{"compound": "tetragonal Y₂RuCoSi₂", "space_group": "P4̄m2, no. 115", "system": "neutral Ru-site vacancy (V_Ru), supercell of 24 atoms", "method": "PBEsol", "mean outward shift of the defect site's first shell of neighbours [Å]": -0.164, "largest shift of a host atom [Å]": 0.184}
{"compound": "HfZrAu2", "space_group": "P4mm", "system": "neutral Au-on-Hf antisite, 32-atom cell", "method": "r2SCAN", "mean outward shift of the defect site's first shell of neighbours [Å]": 0.001, "largest shift of a host atom [Å]": 0.060}